{"formula": "NiTi", "sg": "P31m, trigonal", "case": "uniaxial strain ε = +2% along [0001]", "xc": "r2SCAN meta-GGA", "spin polarization near the Fermi level [%]": 21.59, "largest local magnetic moment (spin contribution) [μ_B]": 0.334}
{"formula": "Tm2PdPtAs2", "sg": "P-4m2, tetragonal", "xc": "r2SCAN meta-GGA", "spin polarization near the Fermi level [%]": -82.85, "largest local magnetic moment (spin contribution) [μ_B]": 1.778}